r2SCAN+rVV10 with HSE06 band edges run on Fm-3m MgS(100) on I-42d MgSiAs2(001) finished: valence offset (film less substrate) = -1.61 eV, conduction offset (film less substrate) = 0.472 eV
r2SCAN+rVV10 with HSE06 band edges run on strontium titanate (100)/tetragonal barium titanate (110) interface, coincidence cell 3 finished: valence offset (film less substrate) = -0.0484 eV, conduction offset (film less substrate) = 0.00271 eV [measured: the interface of SrTiO3 with BaTiO3: valence band offset = 0 eV (in size)]
r2SCAN+rVV10 with HSE06 band edges run on Fd-3m Ge(111) on P-3m1 Rb2PtC2(11-20) finished: valence offset (film less substrate) = 0.508 eV, conduction offset (film less substrate) = -0.309 eV
r2SCAN+rVV10 with HSE06 band edges run on Fm-3m RbCl(100) on F-43m CdTe(100) finished: valence offset (film less substrate) = -2.70 eV, conduction offset (film less substrate) = 2.30 eV
r2SCAN+rVV10 with HSE06 band edges run on strontium molybdate (001)/silicon(100) interface finished: valence offset (film less substrate) = -3.63 eV, conduction offset (film less substrate) = 0.439 eV
r2SCAN+rVV10 with HSE06 band edges run on lanthanum oxyselenide (01-11)/lithium fluoride (100) interface finished: valence offset (film less substrate) = 4.58 eV, conduction offset (film less substrate) = -4.01 eV
r2SCAN+rVV10 with HSE06 band edges run on Fm-3m RbH(110) on Cc Cu2SiS3(010) finished: valence offset (film less substrate) = 0.435 eV, conduction offset (film less substrate) = 1.83 eV
r2SCAN+rVV10 with HSE06 band edges run on C2/c GdNbO4(010) on P42/mnm TiO2(100) (remark: 4f levels left out) finished: valence offset (film less substrate) = -0.500 eV, conduction offset (film less substrate) = 1.31 eV
r2SCAN+rVV10 with HSE06 band edges run on magnesium oxide (100)/SrZn2As2(0001) interface, coincidence cell 2 finished: valence offset (film less substrate) = -3.18 eV, conduction offset (film less substrate) = 2.42 eV
r2SCAN+rVV10 with HSE06 band edges run on SrSi6N8(010)/trigonal silica(10-10) interface finished: valence offset (film less substrate) = 2.18 eV, conduction offset (film less substrate) = -1.24 eV
r2SCAN+rVV10 with HSE06 band edges run on barium zirconate (110)/yttrium dititanate (110) interface finished: valence offset (film less substrate) = 0.321 eV, conduction offset (film less substrate) = 0.498 eV
r2SCAN+rVV10 with HSE06 band edges run on silver iodide (110)/lead telluride (110) interface, coincidence cell 2 finished: valence offset (film less substrate) = -0.752 eV, conduction offset (film less substrate) = 1.14 eV